Computed values

vdW-DF3-opt2 predicts that TiTaWRu (P4mm) has a density of states within about 0.4 eV of the Fermi level of 0.589 states/eV per atom.

SG4 predicts that an In substitutional on Zn (In<sub>Zn</sub>) (4-fold site) in ordered BaMg<sub>0.5</sub>Zn<sub>1.5</sub>Si<sub>2</sub> (P-4m2) (1 out of 12) has a density of states within about 0.4 eV of the Fermi level of 0.243 states/eV per atom.

HSE gives a neutral vacancy on the Ti sublattice (V<sub>Ti</sub>) (next to 8 Ti and 6 W) in TiW (Pmmn) (32-site supercell) a density of states within about 0.4 eV of the Fermi level of 0.783 states/eV per atom.

HSE predicts that Ba<sub>2</sub>ScPbO<sub>6</sub> (Fm-3m) has a density of states within about 0.4 eV of the Fermi level of 0.643 states/eV per atom.

r²SCAN predicts that Sn substituting for In in Nb3In (P4/mmm) (1 in 8) has a density of states within about 0.4 eV of the Fermi level of 0.624 states/eV per atom.

r2SCAN+SOC gives Nb substituting for W (next to 12 V and 2 W) in V13W3 (Amm2) (1 in 6) a density of states within about 0.4 eV of the Fermi level of 1.385 states/eV per atom.

GGA-PBEsol gives ScHfTi<sub>2</sub>Sb<sub>2</sub> (I4mm) a density of states within about 0.4 eV of the Fermi level of 0.821 states/eV per atom.

WC gives Rb<sub>2</sub>LiCdF<sub>6</sub> (Fm-3m) a density of states within about 0.4 eV of the Fermi level of 0.594 states/eV per atom.

optPBE-vdW gives a neutral vacancy on the Ge sublattice (V<sub>Ge</sub>) in Ba<sub>2</sub>NiGe (R3m) (28-site supercell) a density of states within about 0.4 eV of the Fermi level of 0.910 states/eV per atom.

r²SCAN gives L12 TaCo<sub>3</sub> (Pm-3m) a density of states within about 0.4 eV of the Fermi level of 0.810 states/eV per atom.

r²SCAN predicts that a Sn substitutional on Ga (Sn<sub>Ga</sub>) in ZrGaAl<sub>2</sub> (I4/mmm) (1 out of 9) has a density of states within about 0.4 eV of the Fermi level of 0.290 states/eV per atom.

HSE predicts that Y<sub>5</sub>Ru<sub>2</sub>Au (Fmmm) has a density of states within about 0.4 eV of the Fermi level of 0.649 states/eV per atom.

GGA-PBEsol gives Pd substituting for Ir in Y3Ir2RhZn3 (P-62m) (16.7% Pd) a density of states within about 0.4 eV of the Fermi level of 0.522 states/eV per atom.

r²SCAN predicts that Mg<sub>6</sub>ZnAl (P-6m2) has a density of states within about 0.4 eV of the Fermi level of 0.350 states/eV per atom.

r²SCAN gives a neutral vacancy on the Pd sublattice (V<sub>Pd</sub>) in Pd<sub>2</sub>AuSi<sub>4</sub> (R-3m) (28-site supercell) a density of states within about 0.4 eV of the Fermi level of 0.307 states/eV per atom.

HSE predicts that a neutral vacancy on the Al sublattice (V<sub>Al</sub>) (next to 4 Al, 4 Pt and 4 W) in WPtAl (I-4m2) (24-site supercell) has a density of states within about 0.4 eV of the Fermi level of 0.394 states/eV per atom.